| crystal | system | theory | remark | result |
|---|---|---|---|---|
| Mg at the (11-22)[1-100] symmetric tilt grain boundary in hcp Ru | one solute atom per 0.95 nm² | r2SCAN | not checked against measurements; the host has moments that may be an artifact | FS segregation energy with the solute staying at the site exposed by cleavage, substitutional site in bulk Ru as zero (negative = bound) -1.95 eV |
| Mg dopant at the coincident-lattice interphase boundary between Ru(0001) and body-centred cubic Ta(110) | one solute atom per 0.76 nm², matched at 6:5 surface cells, rotated by 19.5°, Ta strained by 0.2% and -1.8% | r2SCAN | not checked against measurements; an idealized interface, with no sites tried inside the Ta; the conductor would break within itself first | E(solute on Ta fracture surface) − E(substitutional solute in bulk Ru) -1.20 eV |
| Mg at the Ru(0001)/Ta-terminated WC-type TaN(0001) coincidence interface | one solute atom per 1.01 nm², matched at 16:13 surface cells, rotated by 13.9°, TaN strained by 2.2% and 2.2% | r2SCAN | not checked against measurements; an idealized interface, with no sites tried inside the TaN; the host has moments that may be an artifact; the conductor would break within itself first | free-surface segregation energy of a solute from a substitutional site in bulk Ru to the Ru fracture surface (negative if bound) -1.75 eV |